Computed values

[r2SCAN meta-GGA] L21 Fe2TaGa: iron 3d density of states at the Fermi energy per eV per iron atom = 0.63, tantalum 5d density of states at the Fermi energy per eV per tantalum atom = 0.13, gallium 4s density of states at the Fermi energy per eV per gallium atom = 0.012, gallium 4p density of states at the Fermi energy per eV per gallium atom = 0.11
[r2SCAN meta-GGA] Mn2NiSi (I-4m2): manganese 3d density of states at the Fermi energy per eV per manganese atom = 0.50, nickel 3d density of states at the Fermi energy per eV per nickel atom = 0.51, silicon 3p density of states at the Fermi energy per eV per silicon atom = 0.23
[r2SCAN meta-GGA] MoSb2 (C2/m): molybdenum 4d density of states at the Fermi energy per eV per molybdenum atom = 0.62, antimony 5s density of states at the Fermi energy per eV per antimony atom = 0.025, antimony 5p density of states at the Fermi energy per eV per antimony atom = 0.13
[r2SCAN meta-GGA] Y4CSeS2 (P2/m): yttrium 4d density of states at the Fermi energy per eV per yttrium atom = 0.47, carbon 2p density of states at the Fermi energy per eV per carbon atom = 0.080, selenium 4p density of states at the Fermi energy per eV per selenium atom = 0.065, sulfur 3p density of states at the Fermi energy per eV per sulfur atom = 0.060
[r2SCAN meta-GGA] V2Rh9Pt (P4/mmm): vanadium 3d density of states at the Fermi energy per eV per vanadium atom = 0.76, rhodium 4d density of states at the Fermi energy per eV per rhodium atom = 0.76, platinum 5d density of states at the Fermi energy per eV per platinum atom = 0.95
[r2SCAN meta-GGA] PrAgAs2 (Pnma): praseodymium 5d density of states at the Fermi energy per eV per praseodymium atom = 0.096, silver 4d density of states at the Fermi energy per eV per silver atom = 0.034, arsenic 4s density of states at the Fermi energy per eV per arsenic atom = 0.012, arsenic 4p density of states at the Fermi energy per eV per arsenic atom = 0.15
[r2SCAN meta-GGA] Zr2Se3 (C2/m): zirconium 4d density of states at the Fermi energy per eV per zirconium atom = 1.03, selenium 4p density of states at the Fermi energy per eV per selenium atom = 0.12
[r2SCAN meta-GGA] NbVW6 (P4/mmm): niobium 4d density of states at the Fermi energy per eV per niobium atom = 0.26, vanadium 3d density of states at the Fermi energy per eV per vanadium atom = 0.42, tungsten 5d density of states at the Fermi energy per eV per tungsten atom = 0.29
[r2SCAN meta-GGA] CaPd2GaSi (P4/nmm): calcium 3d density of states at the Fermi energy per eV per calcium atom = 0.46, palladium 4d density of states at the Fermi energy per eV per palladium atom = 0.29, gallium 4s density of states at the Fermi energy per eV per gallium atom = 0.059, gallium 4p density of states at the Fermi energy per eV per gallium atom = 0.67, silicon 3p density of states at the Fermi energy per eV per silicon atom = 0.59
[r2SCAN meta-GGA] Hf6RuZn5 (Cmmm): hafnium 5d density of states at the Fermi energy per eV per hafnium atom = 0.29, ruthenium 4d density of states at the Fermi energy per eV per ruthenium atom = 0.26, zinc 3d density of states at the Fermi energy per eV per zinc atom = 0.005
[r2SCAN meta-GGA] Pd3Au12Zn (P4/mmm): palladium 4d density of states at the Fermi energy per eV per palladium atom = 0.24, gold 5d density of states at the Fermi energy per eV per gold atom = 0.13, zinc 3d density of states at the Fermi energy per eV per zinc atom = 0.003
[r2SCAN meta-GGA] LaRh2Zn2B (P4/mmm): lanthanum 5d density of states at the Fermi energy per eV per lanthanum atom = 0.50, lanthanum 4f density of states at the Fermi energy per eV per lanthanum atom = 0.053, rhodium 4d density of states at the Fermi energy per eV per rhodium atom = 0.22, zinc 3d density of states at the Fermi energy per eV per zinc atom = 0.007, boron 2p density of states at the Fermi energy per eV per boron atom = 0.090
[r2SCAN meta-GGA] MgPd3Al2 (P4/mmm): palladium 4d density of states at the Fermi energy per eV per palladium atom = 0.20, aluminum 3p density of states at the Fermi energy per eV per aluminum atom = 0.32
[r2SCAN meta-GGA] Ni3Pt (Pmmn): nickel 3d density of states at the Fermi energy per eV per nickel atom = 1.29, platinum 5d density of states at the Fermi energy per eV per platinum atom = 0.49
[r2SCAN meta-GGA] AgGa2Al6 (C2/c): silver 4d density of states at the Fermi energy per eV per silver atom = 0.067, gallium 4s density of states at the Fermi energy per eV per gallium atom = 0.11, gallium 4p density of states at the Fermi energy per eV per gallium atom = 0.25, aluminum 3p density of states at the Fermi energy per eV per aluminum atom = 0.24
[r2SCAN meta-GGA] Ba2Zn4InSn3 (P-4m2): barium 5d density of states at the Fermi energy per eV per barium atom = 0.29, zinc 3d density of states at the Fermi energy per eV per zinc atom = 0.009, indium 5s density of states at the Fermi energy per eV per indium atom = 0.083, indium 5p density of states at the Fermi energy per eV per indium atom = 0.40, tin 5s density of states at the Fermi energy per eV per tin atom = 0.026, tin 5p density of states at the Fermi energy per eV per tin atom = 0.36
[r2SCAN meta-GGA] Ca3La2Mg4 (P-3m1): calcium 3d density of states at the Fermi energy per eV per calcium atom = 0.64, lanthanum 5d density of states at the Fermi energy per eV per lanthanum atom = 1.68, lanthanum 4f density of states at the Fermi energy per eV per lanthanum atom = 0.13
[r2SCAN meta-GGA] ordered Sr0.5Ca0.5ZnSn (P-3m1): strontium 4d density of states at the Fermi energy per eV per strontium atom = 0.11, calcium 3d density of states at the Fermi energy per eV per calcium atom = 0.19, zinc 3d density of states at the Fermi energy per eV per zinc atom = 0.002, tin 5s density of states at the Fermi energy per eV per tin atom = 0.003, tin 5p density of states at the Fermi energy per eV per tin atom = 0.059
[r2SCAN+rVV10] BaYPdTe3 (Cmcm): barium 5d density of states at the Fermi energy per eV per barium atom = 0.13, yttrium 4d density of states at the Fermi energy per eV per yttrium atom = 0.22, palladium 4d density of states at the Fermi energy per eV per palladium atom = 1.02, tellurium 5s density of states at the Fermi energy per eV per tellurium atom = 0.010, tellurium 5p density of states at the Fermi energy per eV per tellurium atom = 0.56
[r2SCAN meta-GGA] LaIrPdSi2 (I-4m2): lanthanum 5d density of states at the Fermi energy per eV per lanthanum atom = 0.73, lanthanum 4f density of states at the Fermi energy per eV per lanthanum atom = 0.079, iridium 5d density of states at the Fermi energy per eV per iridium atom = 1.05, palladium 4d density of states at the Fermi energy per eV per palladium atom = 0.58, silicon 3p density of states at the Fermi energy per eV per silicon atom = 0.40
[r2SCAN meta-GGA] Y4Pd2Cu (R-3m): yttrium 4d density of states at the Fermi energy per eV per yttrium atom = 0.71, palladium 4d density of states at the Fermi energy per eV per palladium atom = 0.10, copper 3d density of states at the Fermi energy per eV per copper atom = 0.13
[r2SCAN+U] Sr3AlV2O9 (P-3m1): strontium 4d density of states at the Fermi energy per eV per strontium atom = 0.020, aluminum 3p density of states at the Fermi energy per eV per aluminum atom = 0.006, vanadium 3d density of states at the Fermi energy per eV per vanadium atom = 1.09, oxygen 2p density of states at the Fermi energy per eV per oxygen atom = 0.078
[r2SCAN meta-GGA] Y5Mg4Zn (P4/mmm): yttrium 4d density of states at the Fermi energy per eV per yttrium atom = 1.28, zinc 3d density of states at the Fermi energy per eV per zinc atom = 0.023
[r2SCAN meta-GGA] ordered Sr0.2Ca0.8Pd (P4/mmm): strontium 4d density of states at the Fermi energy per eV per strontium atom = 0.40, calcium 3d density of states at the Fermi energy per eV per calcium atom = 0.26, palladium 4d density of states at the Fermi energy per eV per palladium atom = 0.13